Within r2SCAN with HSE06 band edges, Y2Au on a Ge(001) substrate (remark: this method failed its lab check) is found to have an n-type barrier height of 0.13 eV and a p-type barrier height of 0.52 eV.

Within r2SCAN+rVV10 with HSE06 band edges, the VS2/1L ZrSe3 junction (remark: this method failed a lab check: a barrier's change between two contacts, against spectra) is found to have an n-type barrier height of 0.964 eV and a p-type barrier height of 0.26 eV.

Within r2SCAN with HSE06 band edges, Rh2Si on N-terminated diamond(001) (remark: this method failed its lab check) is found to have an n-type barrier height of 3.26 eV and a p-type barrier height of 2.04 eV.

tetragonal TaO2(100)/monoclinic BiO2(100) was studied in r2SCAN+rVV10, where its shortest film–substrate distance equals 1.73 Å and its interface dipole potential step ΔV equals -0.51 eV.

Within HSE06 with spin–orbit coupling, In0.5625Al0.4375As/In0.875Al0.125P on InP(001) is found to have a conduction band offset ΔEc (positive if lower in In0.5625Al0.4375As) of 0.027 eV, a valence band offset ΔEv (positive if lower in In0.875Al0.125P) of 0.253 eV, a calculated energy gap of In0.5625Al0.4375As of 1.293 eV and a calculated energy gap of In0.875Al0.125P of 1.573 eV.

hexagonal TaB2(0001)/orthorhombic RuGa2(001) was studied in r2SCAN+rVV10 (remark: this method failed a lab check: work of separation), where its separation work equals 4.64 J/m².

Within r2SCAN+rVV10, rhombohedral GeTe(11-20)/rhombohedral LaSb5O12(10-14) is found to have a separation work of 0.76 J/m², a shortest film–substrate distance of 1.79 Å and an interface dipole potential step ΔV of -0.49 eV.

the InAlAs (31.25% In)/AlAsSb (25% Sb) interface on a (001) In0.4375Ga0.5625As substrate was studied in HSE06 with spin–orbit coupling, where its conduction band offset ΔEc (positive if lower in In0.3125Al0.6875As) equals -0.089 eV, its valence band offset ΔEv (positive if lower in AlAs0.75Sb0.25) equals -0.152 eV, its calculated energy gap of In0.3125Al0.6875As equals 1.798 eV and its calculated energy gap of AlAs0.75Sb0.25 equals 1.557 eV.

Ru on an In2AsP(001) substrate was studied in r2SCAN, where its specific interfacial energy equals 0.61 J/m².

Within r2SCAN+rVV10 with HSE06 band edges, orthorhombic AlInN2(100) [wurtzite (11-20)] on a cubic GaAs(110) substrate is found to have a valence band offset ΔEv (positive if lower in GaAs) of -1.17 eV and a conduction band offset ΔEc (positive if lower in GaAs) of 0.04 eV.

monoclinic Ga2O3(100) on a cubic SrS(100) substrate was studied in r2SCAN+rVV10 with HSE06 band edges, where its valence band offset ΔEv (positive if lower in SrS) equals -2.05 eV and its conduction band offset ΔEc (positive if lower in SrS) equals -1.30 eV.

Within r2SCAN+rVV10, monoclinic YTaO4(001)/tetragonal CuBSe2(101) is found to have a separation work of 0.81 J/m², a shortest film–substrate distance of 1.39 Å and an interface dipole potential step ΔV of -0.90 eV.

Within r2SCAN+rVV10, cubic TbTe(100)/hexagonal MnTe(11-20) (remark: this method failed a lab check: work of separation) is found to have a separation work of 0.43 J/m².

Within r2SCAN with hybrid band edges, an amorphous Nb0.6Al0.4O2.1/GaN gate stack (remark: a learned potential made the glass; this method failed a lab check: barrier for electrons) is found to have a conduction band offset (Nb0.6Al0.4O2.1 relative to GaN) of 1.201 eV.

Within r2SCAN+rVV10 with HSE06 band edges, a TiSi2(021) [Cmcm]/cubic Gd2O3(110) Schottky contact (remark: this method failed a lab check: a barrier's change between two metals on one substrate; 4f levels left out) is found to have an n-type barrier height of 1.36 eV and a p-type barrier height of 4.03 eV.

the AlN/In0.0625Al0.1875Ga0.75N interface on a (0001) AlN substrate was studied in HSE06 with spin–orbit coupling, where its conduction band offset ΔEc (positive if lower in AlN) equals -1.430 eV, its calculated energy gap of AlN equals 5.636 eV and its calculated energy gap of In0.0625Al0.1875Ga0.75N equals 3.364 eV.

SiO2(101) [P41212]/1L GaSe was studied in r2SCAN+rVV10 (remark: this method missed its lab check), where its static dielectric constant κ of the film's parent bulk crystal perpendicular to the interface equals 4.01 and its electronic contribution to the film material's bulk dielectric constant along the normal equals 2.25.

Within r2SCAN+rVV10, trigonal Mg(OH)2(0001)/cubic CoSi2(111) (remark: this method missed its lab check) is found to have an electronic contribution to the film's out-of-plane dielectric constant of 2.55.

a cubic CoSi2(110)/tetragonal CuAlS2(110) Schottky contact was studied in r2SCAN+rVV10 with HSE06 band edges (remark: this method failed a lab check: a barrier's change between two metals on one substrate), where its n-type barrier height equals 1.79 eV and its p-type barrier height equals 1.34 eV.

Within r2SCAN+rVV10 with HSE06 band edges, trigonal HfSe2(0001) on a cubic ScPdSb(110) substrate is found to have a valence band offset ΔEv (positive if lower in ScPdSb) of -0.68 eV and a conduction band offset ΔEc (positive if lower in ScPdSb) of -0.08 eV.

ZrNCl on HfSeS was studied in HSE06 with r2SCAN's spin-orbit shift, where its calculated energy gap of HfSeS equals 1.411 eV and its calculated energy gap of ZrNCl equals 2.881 eV.

Within r2SCAN+rVV10, the interface between Ir(111) and orthorhombic perovskite-type LaInO3(100) (remark: this method failed a lab check: a work of adhesion's change between two substrates) is found to have an ideal work of separation (W_sep) of 1.75 J/m², a W_adh (upper limit 2 × metal surface energy) of 1.75 J/m² and a θc of 113 °.

Within r2SCAN with HSE06 band edges, TiAl3 on a c-BN(110) substrate (remark: this method failed its lab check) is found to have an n-type barrier height of 2.79 eV and a p-type barrier height of 2.99 eV.

tetragonal BaTiO3(100) on a hexagonal CuAlO2(10-10) substrate was studied in r2SCAN+rVV10 with HSE06 band edges, where its valence band offset ΔEv (positive if lower in CuAlO2) equals -1.63 eV and its conduction band offset ΔEc (positive if lower in CuAlO2) equals -1.85 eV.

a tetragonal Mo5Si3(110)/trigonal GeO2(10-11) Schottky contact was studied in r2SCAN+rVV10 with HSE06 band edges (remark: this method failed a lab check: a barrier's change between two metals on one substrate), where its n-type barrier height equals 0.44 eV and its p-type barrier height equals 4.99 eV.

orthorhombic BaZnF4(010)/cubic ZnFe2O4(110) was studied in r2SCAN+rVV10, where its separation work equals 0.77 J/m², its shortest film–substrate distance equals 2.16 Å and its interface dipole potential step ΔV equals -1.05 eV.

Within r2SCAN, Zn substituting for Ga at the TiN(111)/GaN(10-10) interface (3.03×10¹⁴ per cm²) (remark: a lone dopant may differ; an idealized interface; this method failed its lab check on Si and Ge) is found to have a Schottky barrier height for electrons, φBn of 1.31 eV and a hole barrier height of 1.04 eV.

a cubic Nb(100)/rhombohedral CaPtF6(11-20) Schottky contact was studied in r2SCAN+rVV10 with HSE06 band edges (remark: this method failed a lab check: a barrier's change between two metals on one substrate), where its n-type barrier height equals 1.56 eV and its p-type barrier height equals 3.08 eV.

cubic LaSb(100)/tetragonal TeO2(101) was studied in r2SCAN+rVV10 (remark: this method failed a lab check: work of separation), where its separation work equals 0.92 J/m².

orthorhombic LaAsTe(100)/tetragonal CuGaSe2(110) was studied in r2SCAN+rVV10, where its separation work equals 0.67 J/m², its shortest film–substrate distance equals 2.43 Å and its interface dipole potential step ΔV equals -1.93 eV.

Ca2N on a BP(001) substrate was studied in r2SCAN with HSE06 band edges (remark: this method failed its lab check), where its n-type barrier height equals 1.07 eV and its p-type barrier height equals 0.87 eV.

TaSi2 on a Si(001) substrate, with interfacial Er was studied in r2SCAN, where its specific interfacial energy equals 1.29 J/m².